First-principles data

Within MGGAC, post-perovskite MgSiO3 is found to have a reflectance at 589 nm of 6.952 %, a refractive index at 589 nm of 1.716, an extinction coefficient at 589 nm of 0.000, a refractive index at 193 nm of 1.885 and an extinction coefficient at 193 nm of 0.001. As measured, MgSiO3 (enstatite) has a refractive index of 1.65 (approximate average index).